Calculated properties

crystal & space group & case & functional & remark & formation energy from the elements [eV atom⁻¹] & expt. \\
\hline
Gd$_3$Pt$_5$Pd$_2$As$_4$ & C2/m & - & PBE+U & - & -0.88 & - \\
MgZnTi$_2$O$_6$ & Cm & - & DFT-PBE & - & -2.70 & - \\
Li$_3$NbS$_4$ & P-43m & - & DFT-PBE & - & -1.18 & - \\
Ti4V2CN & P-3m1 & - & DFT-PBE & doubtful: it includes the strain energy of another functional's geometry & -0.57 & - \\
Zr$_3$Mo$_2$AlN$_6$ & P3m1 & - & DFT (r2SCAN) & doubtful: it includes the strain energy of another functional's geometry & -1.04 & - \\
TaNbW$_2$ & C2/m & ordered, space group C2/m, 67% unlike pairs & DFT-PBE & - & -0.06 & - \\
Mg$_4$SeTe$_3$ & R3m & - & PET-OMAD-S (machine-learned potential) & - & -0.91 & - \\
Sn4S3Se4Te & P3m1 & - & rev-vdW-DF2 & - & -0.34 & - \\
In$_3$AlGa$_2$As$_6$ & P31m & - & SCAN & - & -0.35 & - \\
HfTiN$_2$O & Cm & - & DFT-PBE & doubtful: it includes the strain energy of another functional's geometry & -1.96 & - \\
Li9Ge4 & P63/mmc & - & MACE-MPA-0 (machine-learned potential) & - & -0.35 & - \\
Sr$_2$HfZrO$_6$ & P4/mmm & - & TPSS & doubtful: it includes the strain energy of another functional's geometry & -3.38 & - \\
Ce$_2$RuAlO$_6$ & P4/mmm & - & SevenNet-0 (machine-learned potential) & - & -2.56 & - \\
LaAu & Cmcm & - & PW91 & doubtful: it includes the strain energy of another functional's geometry & -0.83 & - \\
15R-zinc monosulfide & - & R3m configuration 2 prior to optimization & DFT (LDA) & doubtful: it includes the strain energy of another functional's geometry & -0.88 & ZnS (phase not stated): formation enthalpy = -206 kJ/mol, or -1.068 eV/atom (298 K) \\
VCoSi & Pnma & - & PET-OMat-S (machine-learned potential) & - & -0.59 & - \\